{"compound": "mercury aluminum sulfide (HgAl2S2)", "space_group": "P-6m2, hexagonal", "method": "r2SCAN+rVV10", "bulk elastic modulus [GPa]": 29}
{"compound": "2H-BaNiO3", "space_group": "P63/mmc, hexagonal", "method": "r2SCAN", "bulk elastic modulus [GPa]": 99}
{"compound": "lithium vanadium sulfide (LiVS2)", "space_group": "P31m, trigonal", "method": "r2SCAN+rVV10", "bulk elastic modulus [GPa]": 68}
{"compound": "intermetallic Rh2Ir", "space_group": "I41/amd, tetragonal", "method": "r2SCAN", "bulk elastic modulus [GPa]": 314}
{"compound": "intermetallic Rh2Zn3", "space_group": "I4/mmm, tetragonal", "method": "r2SCAN", "bulk elastic modulus [GPa]": 167}
{"compound": "Heusler Ru2TiAl", "space_group": "Fm-3m, cubic", "method": "r2SCAN", "bulk elastic modulus [GPa]": 226}
{"compound": "indium tantalum oxide (In3Ta2O6)", "space_group": "P63/mcm, hexagonal", "method": "r2SCAN+rVV10", "bulk elastic modulus [GPa]": 86}
{"compound": "SrGeN2", "space_group": "P21/c, monoclinic", "method": "r2SCAN", "bulk elastic modulus [GPa]": 99}